DFT results

[r2SCAN ΔSCF on r2SCAN+rVV10 geometries] amine-functionalized monoclinic HfO₂(001) bearing 3.8 bridging NH₂ and 3.8 bridging OH groups per square nanometer, surface Hf atom (bonded to 5 O and N, and to O of the adsorbate; 1.2 Å below the adsorbate-free surface's top heavy atom) beside reacted CoCp(CO)2 (turned into C7H7CoNO2 (with NH2 from the slab, on Hf)), adsorbed at a surface density of 0.95 × 10¹⁴ per cm² (remark: its lab check passed, but had no case like this; the surface is metastable, as it has a lower form; its calibration, in a metal, may not carry over; other products may be lower; less sure, as electrons probably drifted into a level that the hole pulls down; less sure for a transition metal in a compound): BE(Hf 4f7/2) relative to E_vac of the surface prior to adsorption (single-line experimental calibration) = 20.66 eV